First-principles data

When a top Al atom (originally bonded to 4 F and 2 O) carrying 1 TMEDA (TMEDA = tetramethylethylenediamine) on AlOF in the amorphous phase (surface: rebuilt, cell area: 1.39 nm²) is calculated with r²SCAN+rVV10 (remark: a state may be metastable; one site of one small amorphous model), the Bader charge of the Al atom is 2.62 e, the total Bader charge of the ligands is 0.10 e, the outward displacement of the Al atom is -0.05 Å, the length of the Al atom's shortest bond to the surface is 1.76 Å and the number of the Al atom's remaining bonds to the surface is 5. When a top Al atom (originally bonded to 3 O and 3 F) carrying 3 OCH3 (the surface has 3 F fewer) on fluorinated (0001)-oriented alpha-phase Al2O3, fluorine areal density 15.3×10¹⁴ cm⁻² (surface unit cell of 1.37 nm²) is calculated with r²SCAN+rVV10 (remark: a state may be metastable), the Bader charge of the Al atom is 2.60 e, the total Bader charge of the ligands is -2.54 e, the outward displacement of the Al atom is 0.11 Å, the length of the Al atom's shortest bond to the surface is 1.97 Å and the number of the Al atom's remaining bonds to the surface is 3.